DFT results

Ga grain boundary diffusion along the Σ9 (221)[1-10] symmetric tilt boundary in fcc Al by RPBE (remark: the same calculation in r2SCAN missed its lab check) -> energy of the substitutional Ga above the most stable state of Ga there 0.00 eV, energy of the pair of substitutional Ga and a vacancy on Al sites above the most stable state of Ga there 0.42 eV, energy of the Ga interstitial or interstitialcy above the most stable state of Ga there 0.48 eV